Calculated properties

- InGaZnO₄ (amorphous, low density, 5.53 g/cm³), Zn atom (bonded to 4 O; 3.97 Å from the defect) at an O vacancy holding one H (charge +1; as H on metal; the missing O was bonded to 1 In and 2 Zn; nearest metals Zn at 1.5 Å, Zn at 1.6 Å, In at 2.5 Å, Ga at 2.9 Å and Zn at 3.4 Å): r2SCAN meta-GGA (remark: such values missed their lab check; a learned potential made the glass) quadrupole coupling C_Q of ⁶⁷Zn 19.5 MHz, field-gradient asymmetry η 0.85